- Co2 In5 La1 [Immm]: DFT (r2SCAN) ΘCW -164 K, speed of the fastest magnons 79 km s⁻¹, min. magnon speed 48 km s⁻¹
- In2 Sc1 Ti5 [Amm2]: DFT (r2SCAN) ΘCW 410 K
- La1 Si3 V1 [P6₃/mmc]: DFT (r2SCAN) (remark: The state that began with all its spins parallel has lost its moments, and lies 71 meV per spin above this order in r2SCAN, which is far less than parallel spins do in the model. So its spins don't follow the model, and none of these values can be relied on) ΘCW -219 K
- Co2 Ga2 La1 Y1 [P3̄m1]: DFT (r2SCAN) (remark: The state that began with all its spins parallel has lost its moments, and lies 76 meV per spin above this order in r2SCAN, which is far more than parallel spins do in the model. So its spins don't follow the model, and none of these values can be relied on) ΘCW -240 K
- Al1 Pt1 Ti1 [P6₃/mmc]: DFT (r2SCAN) ΘCW 2.9 K
- C2 Cr2 La1 [Fddd]: DFT (r2SCAN) (remark: With all its spins parallel, the crystal lies 33 meV per spin above this order in r2SCAN, which is far more than in the model. So its spins don't follow the model, and none of these values can be relied on) ΘCW 1010 K
- Ti3Nb2 [I4/mmm]: DFT (r2SCAN) ΘCW 216 K
- Eu(H₂PO₄)₂·H₂O [P1̄]: r²SCAN+U ΘCW -0.28 K
- Eu1 Li2 S4 Si1 [I4̄2m]: r²SCAN+U ΘCW -5.1 K
- Ti7Bi2 [P-62m]: DFT (r2SCAN) ΘCW -52 K
- Mn9 O16 Zn3 [P4̄m2]: DFT (r2SCAN) ΘCW -318 K
- Ge1 Mg1 Sc1 [Pnma]: DFT (r2SCAN) ΘCW 118 K
- Co1 Rb1 Rh1 S3 [P2₁/m]: DFT (r2SCAN) (remark: With all its spins parallel, the crystal lies 53 meV per spin above this order in r2SCAN, which is far more than in the model. So its spins don't follow the model, and none of these values can be relied on) ΘCW 79 K
- Fe1 Ru1 Zr2 [P4/mmm]: DFT (r2SCAN) ΘCW 129 K, bandwidth of spin-wave excitations 355 meV, speed of the fastest magnons 78 km s⁻¹
- Ge2 La5 Rh1 [Pbam]: DFT (r2SCAN) ΘCW 47 K
- NiRhTaO6 [P42nm]: DFT (r2SCAN) ΘCW 16 K
- TaV2Sn [P4/mmm]: DFT (r2SCAN) (remark: The state that began with all its spins parallel has moments of quite other sizes, and lies 78 meV per spin above this order in r2SCAN, which is far more than in the model. So its spins don't follow the model, and none of these values can be relied on) ΘCW 799 K
- Mn1 Nb2 S6 [C2/m]: DFT (r2SCAN) (remark: With all its spins parallel, the crystal lies 34 meV per spin above this order in r2SCAN+rVV10, which is far less than in the model. So its spins don't follow the model, and none of these values can be relied on) ΘCW -636 K
- Mo4Mn3 [P6/mmm]: DFT (r2SCAN) ΘCW -1190 K
- Co2ZnAl [P4/mmm]: DFT (r2SCAN) (remark: The state that began with all its spins parallel has lost its moments, and lies 13 meV per spin above this order in r2SCAN, which is far less than parallel spins do in the model. So its spins don't follow the model, and none of these values can be relied on) ΘCW -716 K
- Al1 Co1 Hf1 [P6̄2m]: DFT (r2SCAN) ΘCW 203 K
- Cr1 Si2 Zr2 [P4/mbm]: DFT (r2SCAN) (remark: With all its spins parallel, the crystal lies 13 meV per spin above this order in r2SCAN, which is far less than in the model. So its spins don't follow the model, and none of these values can be relied on) ΘCW -18 K
- Ir1 Na2 Ni1 O4 [P2/m]: DFT (r2SCAN) ΘCW -24 K
- Nb2VCo3 [P63/mmc]: DFT (r2SCAN) ΘCW 176 K